Computed values

crystal & symmetry & method & remark & energy of mixing from FeCoNi2 and RuCoNi2 in the R3m structure [meV/atom] \\
\hline
monoclinic Ni$_6$Co$_3$RuFe$_2$ & Cm & WC & doubtful: it includes the strain energy of another functional's geometry & -3.589 \\